a free-standing (010) film of 6 cation layers cut from monoclinic (P21/c) ZrO2, with 2 NH3 taken up on each face per 27 Å² cell by PBEsol on r²SCAN+rVV10 geometries (remark: not checked against measurements) => specific surface energy (mean of both faces, relative to the crystal and free NH3 at 0 K) 0.6 J m⁻², energy with respect to the bulk monoclinic (P21/c) phase and isolated NH3 at 0 K 160.4 meV per cation, energy of adsorption on the initially bare film, per NH3 (negative when energetically favoured) -0.632 eV
molybdenite (molybdenum disulfide) (P6_3/mmc), Ir replacing Mo (Ir_Mo) by G₀W₀@r²SCAN + r²SCAN+rVV10 relaxation energies (remark: spin-orbit coupling matters here, and is left out; less sure for a partly filled d or f shell; not converged with the cell's size; not checked against measurements) => donor level (0/+1) above Ev 0.48 eV, acceptor ionization energy (-1/0) 0.81 eV
native copper oxide modeled as Cu2O(100) with 5.6 bridging OH nm⁻², reaction O-H* + Ru(EtCp)(dmpd) → O-Ru(dmpd)* + EtCpH (Ru(EtCp)(dmpd) = (2,4-dimethylpentadienyl)(ethylcyclopentadienyl)ruthenium), 1.43 nm² cell, gas at 10 Pa by transition-state theory on HSE06-D3(BJ)//r²SCAN+rVV10 (remark: r2SCAN+rVV10 missed its lab check on sticking probabilities; a higher saddle may lie on the way; an upper limit; crowded by its periodic images; with estimated vibrations) => log10(net TOF / s⁻¹) at 150 °C, without competing reactions -15.0, log10(net TOF / s⁻¹) at 250 °C, without competing reactions -11.8, log10(net TOF / s⁻¹) at 350 °C, without competing reactions -9.9, log10(net TOF / s⁻¹) at 450 °C, without competing reactions -8.6
HF-induced splitting of SiH2(OH)-SnH3 (SiGeSn model cluster) at its Si–Sn bond under aqueous conditions, 3 further explicit waters, etchant at 1 mol/L, associative path by r²SCAN-D4/SMD//B3LYP-D4 (remark: this method missed its lab check; in ωB97M-V/SMD it lies below a neighboring minimum, so is no barrier from that side) => free energy of TS1 with respect to the isolated reactants at 25 °C (Si–F formation with 2 H transfers) 45.6 kJ/mol, ΔG(separated reactants → TS2) at 25 °C with 2 H transfers in TS2 42.9 kJ/mol